{"compound": "Mg₁₀Zn₃In₃", "space_group": "P-62m", "method": "r2SCAN", "density [g/cm³]": 3.81}
{"compound": "Zr2Pd4In3", "space_group": "P-3m1", "method": "r2SCAN", "elastic constant (C11) [GPa]": 199, "elastic constant (C12) [GPa]": 113, "elastic constant (C13) [GPa]": 94.9, "elastic constant (C33) [GPa]": 171, "elastic constant (C44) [GPa]": 21.6, "elastic constant (C14) [GPa]": 20.9}
{"compound": "HfV3O9", "space_group": "Cc", "method": "r2SCAN+U", "hole mass (at 9° from [10−1]) [m_e]": 7.3, "hole mass (along b) [m_e]": 8.9, "hole mass (at 14° from [101]) [m_e]": 10}
{"compound": "Y8CuAg2", "space_group": "C2/m", "method": "r2SCAN", "nearest neighbours (Y–Ag) [Å]": 2.88, "nearest neighbours (Y–Cu) [Å]": 2.94}